[HSE06] ZrTi4NbN6 in P3m1, no. 156, neutral nitrogen-site vacancy (site 4 of 6), 48-atom cell, from the pure elements (remark: doubtful: it includes the strain energy of another functional's geometry): defect formation enthalpy ΔH_f = 2.5 eV
[PBEsol] Ba4NiSbO8 in Cmmm, no. 65, neutral interstitial barium, 28-atom cell: computed highest occupied to lowest unoccupied eigenvalue gap = 0.376 eV
[TASK] NaAgGaBO4 in I-4 (remark: doubtful): directionally averaged hole effective mass (harmonic mean) = 1.747 m₀
[r²SCAN+rVV10] Pb4GeTe5 in I4, (100) surface, 15.0 Å film: IP = 4.8 eV
[r²SCAN] BaAgBiSe3 in P21/m, Sb substituting for Bi, 1 in 4: computed largest gap near E_F = 1.073 eV, computed highest occupied to lowest unoccupied eigenvalue gap = 1.073 eV
[optB88-vdW] CaMgAgGaSe4 in I-4, no. 82 (remark: doubtful: it includes the strain energy of another functional's geometry): mixing energy relative to Mg2AgGaSe4 and Ca2AgGaSe4 in the I-42m structure = -1.931 meV atom⁻¹
[PBEsol] Ge6S3SeTe2 in P1, As substituting for Te (site 1 of 2), 1 in 4: substitutional energy = 0.3 eV
[r²SCAN] NaLi2AsO4 in Pmn21, Pt substituting for Li, 25% Pt: lattice constant a = 7.166 Å, unit-cell edge length b = 5.146 Å, c-axis length = 5.279 Å, ⟨d⟩ from the doped site to its 4 NNs = 2.321 Å, change in average atomic volume = 6.849 %
[HSE06] Sr4Nb3O10 in I4/mmm, no. 139, neutral strontium-site vacancy (12-fold site), 34-atom cell: N(E) within ~0.4 eV of E_F = 0.177 states/eV per atom
[PBEsol] Sr2AuGe3 in Fmmm, Ag substituting for Au, 1 in 4: substitutional energy = 0.7 eV
[PBEsol] Zr4Ru in P-1, no. 2: volume = 20 A^3/atom
[PBEsol] Li2O in Pnma, P substituting for O, 12.5% P (remark: doubtful: the cell isn't fully relaxed): total spin magnetic moment of the cell = 0.941 Bohr magnetons, largest local spin magnetic moment μ_spin = 0.384 Bohr magnetons
[HSE06] MnRh2In in Fm-3m, no. 225, lead dopant on an indium site, 1 in 8 (remark: not the ground state): N(E) within ~0.4 eV of E_F = 0.224 states/eV per atom, near-E_F spin polarization = -14.17 %, largest local spin magnetic moment μ_spin = 4.345 Bohr magnetons
[r²SCAN] Rh3Co2Ru2Ti in Pmm2, no. 25 (remark: doubtful: it includes the strain energy of another functional's geometry): ΔH_f = -0.1 eV per atom
[PBEsol] Nb3Ti3Ge2Si in P-62m, no. 189: ΔH_f = -0.7 eV per atom
[HSE12] InRhF6 in C2/m, no. 12, sheet, 3 layers: computed direct band gap = 4.734 eV
[PBEsol+DMFT] Cu2HgSnTe4 in I-42m, Ni substituting for Sn, 1 in 4: max. long-lived d moment (PM state) = 0.292 Bohr magnetons, largest instantaneous d-electron local moment = 0.996 Bohr magnetons
[r²SCAN] Ge3SiC in C2/m, no. 12, neutral carbon-on-silicon antisite defect, 30-atom cell, from the pure elements: defect formation enthalpy ΔH_f = 0.8 eV
[r²SCAN] ordered Ga0.25Al0.75As0.5Sb0.25P0.25 in Pm, no. 6: Hill-averaged shear modulus G_H = 43.43 GPa, polycrystalline Young's modulus (Hill) = 108.5 GPa, mixing energy relative to GaAl3As2Sb2 and GaAl3As2P2 in the Pm structure = 28.76 meV atom⁻¹, Poisson's ratio (Voigt–Reuss–Hill average) = 0.249, empirically predicted hardness H_V = 6.559 GPa, isotropic aggregate V_P = 5.722 km s⁻¹
[SG4] ZrCoSi in Pnma, no. 62, (001) surface plane, 14.1 Å film (remark: doubtful: it includes the strain energy of another functional's geometry): surface energy γ = 2.9 J/m²
[mBEEF] Tl2PdClBr3 in Amm2, no. 38, (010) surface plane, 15.2 Å film: conduction band minimum below the vacuum level = 4.0 eV
[MS1] NaAlSe2 in C2/c, (010) surface, 13.2 Å film (remark: doubtful: it includes the strain energy of another functional's geometry): surface energy γ = 0.1 J/m²
[PBEsol] ordered FrCl0.25Br0.75 in Pm-3m, no. 221, sulfur dopant on a bromine site, 1 in 12: total spin magnetic moment of the cell = 1 Bohr magnetons, largest local spin magnetic moment μ_spin = 0.839 Bohr magnetons
[EAM (force field)] Fe2Co3Pd3 in P3m1, no. 156, (11-20) surface plane, 4.0 Å film: surface energy γ = 1.9 J/m²